Calculations on a neutral missing aluminum atom (V(Al)) (next to 1 N) in Ga4Al3N3P4 [Cm] (42-atom cell) with BEEF-vdW (remark: doubtful) yield a total spin moment ms of the cell of 0.349 μB and a largest on-site spin moment of 0.026 μB. With DFT (r2SCAN), we obtain for P substituting for O (site 2 of 3) in Al4CO4 [Cmc21] (1 in 16) (remark: doubtful) a total spin moment ms of the cell of 0.500 μB and a largest on-site spin moment of 0.178 μB. Calculations on Sr substituting for V in ilmenite-type CuVO3 [R-3] (1 in 8) with DFT (PBEsol) yield a total spin moment ms of the cell of 3 μB and a largest on-site spin moment of 0.323 μB. Calculations on a nickel-on-indium substitution (Ni(In)) in indium sulfide [R-3c] (1 in 12) with DFT (r2SCAN) yield a total spin moment ms of the cell of 1 μB and a largest on-site spin moment of 0.995 μB. With DFT (PBEsol), we obtain for a phosphorus-on-sulfur substitution (P(S)) (next to 2 Cu and 1 V) in RbCu2VS4 [Ama2] (1 in 16) a total spin moment ms of the cell of 0.980 μB. With CAM-B3LYP, we obtain for an iron-on-sulfur substitution (Fe(S)) (site 1 of 3) in zirconium trisulfide [P21/m] (4.17% Fe) a total spin moment ms of the cell of 2 μB and a largest on-site spin moment of 2.683 μB. Calculations on a neutral native thallium interstitial (Tl(i)) in KScTl2I6 [R3] (30-atom cell) with r2SCAN+D3(BJ)-ATM yield a total spin moment ms of the cell of 1 μB and a largest on-site spin moment of 0.570 μB. Calculations on Au substituting for Hf in cotunnite HfO2 [Pnma] (1 in 8) with r2SCAN+rVV10 yield a total spin moment ms of the cell of 1 μB and a largest on-site spin moment of 0.315 μB. Calculations on a neutral native strontium interstitial (Sr(i)) in Cs2SrMnBr6 [P-3m1] (30-atom cell) with MVS yield a total spin moment ms of the cell of 13.06 μB and a largest on-site spin moment of 4.268 μB. Calculations on a titanium-on-magnesium substitution (Ti(Mg)) in normal spinel magnesium aluminate (1 in 8) with DFT (r2SCAN) yield a total spin moment ms of the cell of 2 μB and a largest on-site spin moment of 1.425 μB. Calculations on a magnesium-on-silver substitution (Mg(Ag)) in NaAg3TiTe4 [P-43m] (1 in 12) with r2SCAN+rVV10 yield a total spin moment ms of the cell of 1 μB and a largest on-site spin moment of 0.539 μB. With DFT (r2SCAN), we obtain for a niobium-on-aluminum substitution (Nb(Al)) in cubic aluminum antimonide (1 in 16) a total spin moment ms of the cell of 2 μB and a largest on-site spin moment of 1.492 μB.